First-principles data

r2SCAN on HSE06 geometries predicts that zinc incorporated on the lanthanum sublattice in hexagonal lanthanum sesquioxide (charge +1, spin 1, about Cs symmetry, nucleus: La with 7 O at 2.34 to 2.79 Å, 2.79 Å from the atom with the most spin, mean of 2 alike) (remark: a lower, rearranged state exists; the isotropic part lacks core polarization) has an isotropic ¹³⁹La hyperfine coupling a of -6.16 MHz and an axial ¹³⁹La hyperfine coupling b (A∥ = a + 2b) of -0.67 MHz.